Calculated properties

amorphous SiO2 surface at a coverage of 4.1 OH per nm², C atom (in C6H14NSi; bonded to 3 H and Si; one of 2 alike) of the adsorbed product of the step O-H* + SiMe3(NC4H8) → O-SiMe2(NC4H8)* + CH4, 0.69 nm⁻² coverage by HSE06 ΔSCF on r2SCAN+rVV10 geometries (remark: its lab check passed, but had no case like this; one small patch, and a learned potential made the glass; the surface is metastable, as it has a lower form; the product may have lower forms) => C 1s BE (vs. E_vac of the adsorbate-free surface, one-point calibration to experiment) 289.94 eV